Simulation summary

## gaseous P(SiH3)⁺, doublet, rearranged, cation of: (silyl)phosphorus
ωB97X-D3(BJ) results
P–Si distance: 2.181 Å

## gaseous P(SiH3)3
PBE0-D3(BJ) results
d_P-Si (central atom-ligand bond): 2.247 Å
IAO atomic charge at the P centre: -0.34 e
net Bader charge on the P center: -1.70 e